[r²SCAN] 4H-carborundum, substitutional Ir on the Si site, Wyckoff 2b site, 4-fold coordinated by C, mean neighbour distance 1.89 Å (remark: the spin is unsure): local magnetic moment on the Ir atom in charge state -2, within its PAW sphere = 1.15 μ_B